Within r2SCAN+rVV10, a t-ZrO2 (100) slab in vacuum (P42/nmc, 8 cation layers) (planes indexed in a 3.6 × 3.6 × 5.2 Å lattice, strained by -1.5% along both in-plane axes, bare surfaces) (remark: not checked against measurements) is found to have an energy of the corresponding bulk at the same strain with respect to unstrained monoclinic (P21/c) bulk of 75.8 meV per cation.
Within one-shot HSE06 on r2SCAN+rVV10 orbitals and geometries, a t-HfO2 (001) slab in vacuum (P42/nmc, 6 cation layers) (clean surfaces, relaxed under symmetry constraints at biaxial strain ε = +3%, indices of the 3.6 × 3.6 × 5.2 Å bulk cell) (remark: not checked against measurements) is found to have an energy of the corresponding bulk at the same strain with respect to unstrained monoclinic (P21/c) bulk of 265.8 meV per cation.